At the r²SCAN+D3(BJ) level, a (001)-oriented tetragonal Rh8Sn surface in I4/mmm (5.8 Å film) shows an E_surf of 2.74 J/m2.
According to r2SCAN, a (010)-oriented orthorhombic ordered TiNiGe0.5Si0.5 surface in Pmc21 (21.1 Å film) has an E_surf of 2.47 J/m2.
According to HSE06, a (010)-oriented monoclinic CS2Se3Y6 surface in C2/m (5.8 Å film) (remark: doubtful: it includes the strain energy of another functional's geometry) has an E_surf of 0.96 J/m2.
According to PBEsol, a (10-10)-oriented hexagonal PtTe surface in P63/mmc (7.3 Å film) has an E_surf of 0.47 J/m2.
At the MACE-MPA-0 (machine-learned potential) level, a (110)-oriented cubic Co2GaIr surface in F-43m (6.2 Å film) shows an E_surf of 1.76 J/m2.
According to HSE06, a (110)-oriented tetragonal AuGa2LaPt surface in P4/nmm (8.7 Å film) (remark: doubtful: it includes the strain energy of another functional's geometry) has an E_surf of 1.17 J/m2.
According to BEEF-vdW, a (110)-oriented monoclinic Au2RhSr8 surface in C2/m (7.6 Å film) has an E_surf of 0.43 J/m2.
According to r2SCAN, a (010)-oriented orthorhombic MoTa5 surface in Cmmm (6.9 Å film) has an E_surf of 2.70 J/m2.
According to PBEsol, a (110)-oriented tetragonal RhTaZr2 surface in P4/mmm (4.6 Å film) has an E_surf of 1.85 J/m2.
According to vdW-DF3-opt1, a (001)-oriented orthorhombic RuV3 surface in Cmcm (10.4 Å film) (remark: doubtful: it includes the strain energy of another functional's geometry) has an E_surf of 3.16 J/m2.
At the HISS level, a (001)-oriented tetragonal Br7Mn2Rb3 surface in I4/mmm (13.6 Å film) (remark: not the ground state; doubtful: it includes the strain energy of another functional's geometry) shows an E_surf of 0.08 J/m2.
At the PET-MAD-S 1.6 (machine-learned potential) level, a (110)-oriented cubic CuGaGe surface in F-43m (8.2 Å film) shows an E_surf of 0.85 J/m2.
At the SevenNet-l3i5 (machine-learned potential) level, a (010)-oriented monoclinic BiInS2 surface in C2/m (9.3 Å film) shows an E_surf of 0.27 J/m2.
At the r2SCAN level, a (110)-oriented tetragonal Ir4NiY5 surface in P4/mmm (9.4 Å film) shows an E_surf of 1.39 J/m2.
At the LDA level, a (001)-oriented triclinic Al8Ga2V surface in P-1 (20.8 Å film) (remark: doubtful: it includes the strain energy of another functional's geometry) shows an E_surf of 1.12 J/m2.
At the WC level, a (10-10)-oriented trigonal Mo2Ta3W4 surface in P-3m1 (7.8 Å film) (remark: doubtful: it includes the strain energy of another functional's geometry) shows an E_surf of 3.48 J/m2.